DFT results

## individual Co atom on the (111) surface of Ag
r2SCAN+rVV10 results
distance to the nearest Ag atom (at its lowest site): 2.56 Å
height above the clean surface's outermost atom (at its lowest site): 1.89 Å
Bader charge (at its lowest site): 0.21 e
magnitude of its Hirshfeld spin moment (at its lowest site): 2.14 μB
energy in the hcp hollow less that in the fcc hollow: 0.004 eV